Computed values

When gaseous CF3CF2CHF2 (name: 1,1,1,2,2,3,3-heptafluoropropane) is calculated with binary-encounter-Bethe (BEB) theory on Hartree-Fock orbitals with an ωB97M-V threshold (remark: not checked against measurements; its ionization threshold is unsure), the ⟨σ_ion v⟩ for Maxwellian electrons at kT_e = 2 eV is 1.5e-17 m³/s, the ⟨σ_ion v⟩ for Maxwellian electrons at kT_e = 3 eV is 2.5e-16 m³/s, the ⟨σ_ion v⟩ for Maxwellian electrons at kT_e = 5 eV is 3.4e-15 m³/s and the ⟨σ_ion v⟩ for Maxwellian electrons at kT_e = 10 eV is 3.3e-14 m³/s.
We ran binary-encounter-Bethe (BEB) theory on Hartree-Fock orbitals with an ωB97M-V threshold on gaseous Mg(OAc)2 (name: bis(acetato)magnesium) (remark: not checked against measurements) and found that its ⟨σ_ion v⟩ for Maxwellian electrons at kT_e = 2 eV is 1.2e-16 m³/s, its ⟨σ_ion v⟩ for Maxwellian electrons at kT_e = 3 eV is 1.4e-15 m³/s, its ⟨σ_ion v⟩ for Maxwellian electrons at kT_e = 5 eV is 1.2e-14 m³/s and its ⟨σ_ion v⟩ for Maxwellian electrons at kT_e = 10 eV is 8e-14 m³/s.